DFT results

formula  space group  theory  result
AgAu3O4  P1  SevenNet-0 (machine-learned potential)  B0 40 GPa
Mg2Hg2ZnTe5  R3m  PET-OMat-S (machine-learned potential)  mean atomic volume 34.5 Å³ per atom